V2Si2O7 (Fd-3m)
functional: r2SCAN+rVV10
remark: the magnetic order is undecided
net magnetic moment μ: 0.36 Bohr magnetons per atom

MoTi₅N₆ (C2/m), (131)-oriented surface
functional: r²SCAN
work function: 2.94 eV

Rb2LaCl5 (Pnma)
functional: r²SCAN
D_calc: 3.28 g cm⁻³
signed distance to the hull of all other phases (positive above): -33 meV/atom
cohesive energy: 4.05 eV atom⁻¹

Zn₁₁Mn₃ (Immm), (012)-oriented surface
functional: r²SCAN
work function: 4.25 eV

BiIn3Te2 (I4/mmm), (112) surface
functional: r2SCAN+rVV10
γ_surf: 0.49 J m-2

Zr₇Sr₂O₁₆ (R3̄), temperature: 300, mass of: Sr, mass: 137.3
functional: Boltzmann equation in r2SCAN, with Sr's mass set to 137.3
orientation-averaged phonon thermal conductivity at 300 K from the Boltzmann transport equation using r²SCAN and a modified mass for one element: 4.91 W m⁻¹ K⁻¹
lattice thermal conductivity along the most conductive direction at 300 K (BTE, r2SCAN, atomic mass of one element changed): 5.40 W m⁻¹ K⁻¹
lowest directional κL at 300 K (r2SCAN, phonon BTE, mass of one element altered): 4.67 W m⁻¹ K⁻¹
r2SCAN-BTE phonon thermal conductivity anisotropy factor (highest/lowest direction) at 300 K after changing the atomic mass of one element: 1.16
mean phonon thermal conductivity of the isotopically pure crystal at 300 K from the Boltzmann transport equation in r2SCAN, with the mass of one element altered: 4.93 W m⁻¹ K⁻¹
mean phonon Γ/ω at 300 K (r2SCAN BTE, atomic mass of one species altered): 2.41 %

Ga₃Ru₄V (I4/mmm)
functional: r²SCAN
average volume per atom: 13.4 Å³/atom

Sc₂CSb (P6₃/mmc)
functional: r²SCAN
B0: 106 GPa

Mo₂Ca₃O₇ (Cmc2₁)
functional: r2SCAN, with PBEsol+U's ε∞
static εr: 18.6

Bi3AlS6 (Cmc21)
functional: Boltzmann equation in r2SCAN+rVV10
relative coherence contribution to the lattice thermal conductivity at 300 K (BTE, r2SCAN): 47.90 %
κL anisotropy (max/min) at 300 K from the r²SCAN phonon BTE: 1.47
r2SCAN BTE phonon thermal conductivity κph in the direction of poorest heat conduction at 300 K: 0.51 W m⁻¹ K⁻¹
average frequency-normalised phonon linewidth at 300 K (Boltzmann transport, r2SCAN): 6.53 %
mean κ_lat at T = 300 K obtained by solving the phonon Boltzmann equation with r2SCAN force constants: 0.63 W m⁻¹ K⁻¹

BeZn₄S₅ (I4̄m2)
functional: ensemble Monte Carlo (on r2SCAN's valleys corrected by HSE06)
electron ⟨v⟩ over the first 50 nm travelled at F = 100 kV/cm: 1.76 10⁷ cm/s
electron drift velocity vd at E = 100 kV/cm: 1.74 10⁷ cm/s

Sn₅Ce₃ (Cmcm)
functional: r²SCAN
shear modulus G: 25 GPa
modulus of elasticity in tension: 65 GPa